Calculated properties

| compound | space group | case | method | remark | result |
|---|---|---|---|---|---|
| AgNiSn2 | P-3m1 | - | r2SCAN+rVV10 | - | compression modulus 95 GPa |
| Ge2Ho2Mg | P4/mbm | (221)-oriented surface | DFT (r2SCAN) | - | WF 3.7 eV |
| B2GeNi5O10 | Pmc21 | - | r2SCAN+U | - | E_f -1.7 eV per atom |
| CdGaSbTe | Pmn21 | (122)-oriented surface | r2SCAN+rVV10 | - | surface energy σ 0.5 J/m^2 |
| ilmenite NiTiO3 | R-3 | (0001) surface | DFT (r2SCAN) | - | surface energy σ 1.1 J/m^2 |
| K2NiF4-type Ba2O4Ru | - | - | DFT (r2SCAN) | - | cell volume per atom 15 Å³/atom |
| Sc4Zn3Al | R-3m | - | DFT (r2SCAN) | - | E_f -0.4 eV per atom |
| AsKSn | P63mc | (10-10)-oriented surface | DFT (r2SCAN) | - | r2SCAN-calculated energy of nondissociative adsorption of CO2 -0.98 eV |
| SrNdCuGaO5 | Cm | - | DFT (r2SCAN) | 4f levels left out | theoretical band gap E_g 0.7 eV |
| B2Ba2ClHoO6 | P21/m | (001)-oriented surface, atoms: as cut, against: CdTe | band alignment in G0W0 (on r2SCAN's bands) | 4f levels left out | E_vac − E_VBM at the G0W0 level 5.60 eV; electron affinity from one-shot GW -1.25 eV; G₀W₀ CBO vs. CdTe 5.74 eV; one-shot GW hole barrier ΔE_v from CdTe -0.69 eV; G0W0 limiting barrier height from CdTe -0.69 eV |
| CuGa2Li2 | R-3m | (01-15)-oriented surface | learned potential, on a structure that it relaxed and DFT didn't | - | MLIP adsorption energy of CO at the MLIP-relaxed geometry, without DFT relaxation -0.33 eV |
| HfN2Ti | P4/mmm | - | r2SCAN+rVV10 | 96% if the elements aren't told apart | Wulff area fraction of the main facet family 63 % |